DFT results

[LAK on r²SCAN geometries] In2O3 in the amorphous phase, O atom (bonded to 4 In; 3.85 Å from the defect) at interstitial H (charge -1; as a hydroxyl; nearest metals In at 2.5 Å, In at 2.5 Å, In at 2.6 Å, In at 2.8 Å and In at 2.8 Å) (remark: such values missed their lab check; a learned potential made the glass; it may ionize in a larger cell; metals trap two of the electrons, and in HSE06 such forms are almost never as stable as charge +1; includes a lasting rearrangement of the glass): quadrupole coupling C_Q of ¹⁷O = 2.46 MHz
[DD-PBE0] interstitial F in amorphous In-Ga-O with an In/Ga atomic ratio of 2/1, fluoride when the charge is -1, F bridging Ga, In and In at 2.05, 2.17 and 2.59 Å respectively, Fermi level at the CB minimum, chemical potential set by ½F2 (remark: a learned potential made the glass; not checked against measurements; one site in one model): formation energy (charge -1) = -2.95 eV
[CCSD(T)//ωB97X-D3(BJ)] gaseous InCl(NH2), name: amidochloroindium (remark: not checked against measurements): vertical ionization energy = 8.44 eV, adiabatic ionization energy = 7.44 eV, vertical electron affinity = 2.11 eV, adiabatic electron affinity = 2.62 eV, anion vertical detachment energy = 3.04 eV
[HSE06 ΔSCF] SiO2/Si(001) structure after nitridation, O atom (bonded to 2 Si at 1.63 to 1.64 Å with an angle of 142°; 3.2 Å from the defect's centre; 1.7 Å into the amorphous SiO2 from the interface) at a Si dangling bond (backed by three Si, a model of the Pb1 centre) (charge 0; spin moment 1 μB; 0.6 Å into the Si from the interface) in a stack (remark: atoms' shifts narrowly missed their lab check; one small model of the interface; the mean of any spin-split line): core-level O 1s binding-energy shift (relative to the mean line inside the amorphous SiO2 without the defect) = -0.54 eV
[HSE06] self-trapped holes (a peroxide at charge +2) in amorphous In-Zn oxide (In:Zn = 1:5), on atoms within a few Å of an O site at the top of the valence band, originally bonded to Zn at 1.89 Å, Zn at 1.91 Å, Zn at 1.93 Å (remark: a learned potential made the glass; not checked against measurements, and a related check on crystals missed; one site in one model): transition level below conduction band (+2/0) = 1.64 eV, transition level above valence band (+2/0) = 0.41 eV
[scalar-relativistic r²SCAN] strontium–rhenium neutral-atom pair in isolation, lowest-lying state found, unrestricted orbitals: expectation value of S² (2.4 Å apart) = 4.05, expectation value of S² (2.6 Å apart) = 4.29
[r²SCAN-D4//ωB97X-D3(BJ)] gaseous SiH3(dmae), name: (2-dimethylaminoethoxy)silane (remark: not checked against measurements): vertical ionization energy = 8.30 eV, adiabatic ionization energy (the cation is rearranged) = 7.44 eV
[HSE06] alpha-Al2O3 (space group R-3c), As on O's site, charge 0, spin 1/2, about C2 symmetry, nucleus: Al with 6 O at 1.86 to 1.97 Å, 4.72 Å from the atom with the most spin, mean of 2 alike (remark: the isotropic part lacks core polarization): principal ²⁷Al hyperfine value (smallest in size) = 11.5 MHz, principal ²⁷Al hyperfine value (middle in size) = 11.6 MHz, principal ²⁷Al hyperfine value (largest in size) = 15.7 MHz
[r²SCAN on HSE06 geometries] IGZO (space group P2/m, monoclinic), vacancy–Li defect pair (V_O–Li_Zn), Ga and Zn ordered in rows, charge 0, spin 1/2, on the O site with 3 In and 1 Zn at a mean 2.12 Å, about Cs symmetry, nucleus: In with 5 O at 2.13 to 2.19 Å, with the most spin (remark: this charge is never the stable one; the isotropic part lacks core polarization): isotropic ¹¹⁵In hyperfine coupling a = 1294 MHz, axial ¹¹⁵In hyperfine coupling b (A∥ = a + 2b) = 33.6 MHz
[optB88-vdW//rev-vdW-DF2] SiCl3N(CH3)2* on Ni/Si-terminated NiSi(111) (remark: the same calculation in rev-vdW-DF2 missed its lab check): adsorption energy (negative if bound) = -0.81 eV, formation energy (against CH4(g), NH3(g), SiH4(g), HCl(g) and H2(g)) = -2.02 eV
[transition-state theory on r²SCAN+rVV10] pristine Ru(0001), reaction [C6H17N2Si]* + CoCp(CO)2 → [C6H17N2Si]Co(C5H5)(CO)* + CO (CoCp(CO)2 = dicarbonyl(cyclopentadienyl)cobalt) at a full inhibitor layer of bis(dimethylamino)dimethylsilane (bound by SiMe2(NMe2)2 → SiC6H17N2* + ½ H2; 1.9 per nm²), 10 Pa gas pressure, 1.57 nm² cell (remark: not checked against measurements; its electronic state is in doubt; with estimated vibrations): log10 of the prefactor of the reaction from the adsorbed state in s⁻¹ (250 °C) = 11.6, log10 of the rate constant of the reaction from the adsorbed state in s⁻¹ (250 °C) = -5.8
[ωB97X-D3(BJ)] gas-phase ligand-exchange TS for SiBr4 + SiH3N(CH3)2 → SiBr3N(CH3)2 + SiH3Br, on the singlet surface: Si-Br distance (breaking bond) = 2.57 Å, Si-Br Mayer bond order (breaking bond) = 0.57, Si-N distance (breaking bond) = 1.99 Å, Si-N Mayer bond order (breaking bond) = 0.67, Si-N distance (forming bond) = 1.85 Å, Si-N Mayer bond order (forming bond) = 0.88
[rev-vdW-DF2] elementary step AlH(CH3)2* + RuCl2(CO)3* → AlH(CH3)2Cl* + RuCl(CO)3* on Al-terminated RuAl(100) (remark: this method missed its lab check; close to its periodic image, so may depend on the cell's size; only an estimate, as no saddle converged): activation barrier from the separately adsorbed reactants = 0.17 eV
[PBEsol + Boltzmann transport with a constant relaxation time] B2 LuAu (space group Pm-3m), r2SCAN structure (remark: the same calculation in r2SCAN missed its lab check on Hall coefficients for a constant mean free path): ordinary weak-field Hall coefficient at 295 K (negative if electron-like) = 1.00 ×10⁻¹⁰ m³/C
[CCSD(T)//ωB97X-D3(BJ)] the gas-phase ligand exchange IrCl(CO)3 + AlH3 → IrH(CO)3 + AlH2Cl (remark: not checked against measurements): reaction enthalpy at 298 K = -92.3 kJ/mol
[PBE0-D3(BJ)//ωB97X-D3(BJ)] ion-pair process e⁻ + Ru(C4H6)(CO)2 → [Ru(C4H6)(CO)]⁻ + [CO]⁺ + e⁻ (gas phase), ligand: butadiene (remark: not checked against measurements): thermochemical threshold energy at 0 K = 15.04 eV
[RPBE] molybdenum (space group Im-3m, cubic), (123)[11-1] shear loading, all other σ_ij = 0: true shear stress (at 1.4% shear strain) = 1.74 GPa, true shear stress (at 3.5% shear strain) = 4.34 GPa, true shear stress (at 7% shear strain) = 8.32 GPa, true shear stress (at 10.5% shear strain) = 11.5 GPa, true shear stress (at 14% shear strain) = 13.9 GPa, true shear stress (at 17.5% shear strain) = 15.3 GPa
[RPBE on r²SCAN geometries] Au on Cu's site in amorphous Cu50Ta50, mean over sites (remark: not checked against measurements; a learned potential made the glass; only 2 sites gave a value; sites were chosen for an easy hop of the host's atom): binding energy to a neighbouring Cu vacancy (positive if they attract) = 0.11 eV, barrier to hop into a neighbouring Cu vacancy = 0.44 eV
[ωB97M-V/SMD//B3LYP-D4] the aqueous cleavage of the Si-F bond of SiH2(SiH3)-F (a cluster model of silicon after a halogen's etch) by water (helped by HF), 3 further explicit waters, etchant at 1 mol/L, associative path (remark: this method missed its lab check): electronic energy of the reactant complex relative to the separated reactants = -28.4 kJ/mol, electronic energy of the intermediate relative to the separated reactants (adduct) = -27.9 kJ/mol, electronic energy of the second transition state relative to the separated reactants (Si-F breaks and 2 H transfers) = 6.6 kJ/mol, electronic energy of the product complex relative to the separated reactants = -5.9 kJ/mol
[rev-vdW-DF2] CHCH(O)CHC on Ir(111): shortest bond from adsorbate C to surface Ir = 1.99 Å, shortest bond from adsorbate O to surface Ir = 1.98 Å, longest C-C bond length within the adsorbate = 1.56 Å, longest C-H bond length within the adsorbate = 1.11 Å, C-O bond length within the adsorbate = 1.40 Å
[r²SCAN+rVV10] amorphous SiO2 with 4.1 OH per nm², bis(acetylacetonato)dicarbonylruthenium adsorbed on a full inhibitor layer of bis(dimethylamino)dimethylsilane (bound by SiMe2(NMe2)2 + H* → SiC4H12N* + C2H7N; 2.1 per nm²), 1.45 nm² cell (remark: one patch of a glass that a learned potential made; the slab has a lower form): shortest distance from the molecule's H to the surface's O = 2.44 Å, height of the precursor's Ru above the undisturbed layer's top heavy atom = 3.0 Å, net Bader charge of the adsorbed molecule = -0.01 e
[ωB97M-V with measured sublimation enthalpies and rev-vdW-DF2's formation energy of the solid] reaction Co(iPr-dad)2(g) + 2/3 Si3H8(g) → CoSi2(s) + 8/3 CH3CCH(g) + 2 CH3CN(g) + C2H4(g) + 2 HCN(g) + 22/3 H2(g), iPr-dad: 1,4-diisopropyl-1,4-diazabutadiene (remark: this method missed its lab check): reaction enthalpy at 298 K = 8.46 eV
[PBE0-D3(BJ)//ωB97X-D3(BJ)] gas-phase ion-pair dissociation e⁻ + MnO2 → MnO⁺ + O⁻ + e⁻ (remark: not checked against measurements): thermochemical threshold energy at 0 K = 11.11 eV
[ωB97M-V//r²SCAN+rVV10] hydrogen-passivated silicon (001) surface with 2×1 periodicity, reaction AsH3(g) + H* → AsH2* + H2(g) (exchange with a surface group; the two bonds swap partners) at a surface Si atom, 2.36 nm² surface cell (remark: not checked against measurements): activation barrier (from the adsorbed state) = 2.47 eV, transition-state energy (relative to the separated reactants) = 2.19 eV, reverse barrier (from the adsorbed products) = 2.58 eV, overall barrier (largest rise from any state to a later one, desorption included) = 2.47 eV
[RPBE + defect scattering theory] nickel monoaluminide (space group Pm-3m, cubic), Sn at the Ni position (Sn_Ni) (remark: not checked against measurements; may not be converged with the cell's size): residual resistivity in the dilute limit = 3.22 μΩ cm per at.%
[r²SCAN-D4//ωB97X-D3(BJ)] GaClBr2 → GaBr2 + Cl (gas phase) (remark: not checked against measurements): bond dissociation energy at 0 K = 4.00 eV
[LDA] GaN in the flat-layer P6_3/mmc-type hexagonal structure (planarity imposed), cation sites 6.25% occupied by Ge and 2.08% vacant for charge neutrality, zero stress, one Ga44Ge3N48 special quasirandom structure (SQS) (remark: not checked against measurements): lattice constant a = 3.272 Å, lattice constant c = 4.676 Å
[rev-vdW-DF2] reaction AlFI3(a) → AlFI2(a) + I(a) on Al-terminated γ-TiAl(110) (remark: this method puts whole depositions too far uphill): reaction energy (each species adsorbed separately) = -0.67 eV
[HISS] O vacancy–S complex near the amorphous Al2O3/bixbyite In2O3(001) interface, in the bixbyite In2O3 region, d = 0.0 Å from interface 1 (remark: one site in one model; shallow levels aren't counted): stable charge across the gap of bixbyite In2O3 = 0.00 e
[TASK on r²SCAN+rVV10 geometries] zero-bias MIM junction of FE Hf0.5Zr0.5O2(001) (Pca2_1) with W(110) on both sides, 8-cation-plane ordered alloy film, W (bcc) strained to match, abrupt contacts, up-polarized single-domain state, P vs. cubic fluorite, top contact with 1/2 added F per terminal cation (remark: the same calculation in HSE06 missed its lab check): electron barrier (interface that the polarization points away from) = 2.05 eV, electron barrier (interface that the polarization points toward) = 2.36 eV, hole barrier (interface that the polarization points away from) = 3.32 eV, hole barrier (interface that the polarization points toward) = 3.01 eV
[r²SCAN on HSE06 geometries] m-zirconia, H–F defect pair (H_i–F_i), charge -1, spin 1/2, about C1 symmetry, nucleus: Zr with 7 O at 2.06 to 2.28 Å, 3.34 Å from the atom with the most spin (remark: this charge is never the stable one): net spin on the atom (in its Voronoi cell) = 0.038 electrons
[transition-state theory on rev-vdW-DF2//r²SCAN+rVV10] pristine TiN(100), reaction Ru(PhEt)(Et-chd) → Ru(PhEt)* + Et-chd* (Ru(PhEt)(Et-chd) = (1-ethyl-1,4-cyclohexadiene)(ethylbenzene)ruthenium) at a full inhibitor layer of butylphosphonic acid (bound by BuPO3H2 → PC4H10O3* + ½ H2; 5.6 per nm²), less one molecule per cell,, 10 Pa gas pressure, 1.78 nm² cell (remark: not checked against measurements; a surface atom is drawn up, over an unknown barrier; from a constrained structure, not a true saddle; its electronic state is in doubt; with estimated vibrations): log10 of the rate constant of the reaction from the adsorbed state in s⁻¹ (250 °C) = -71.4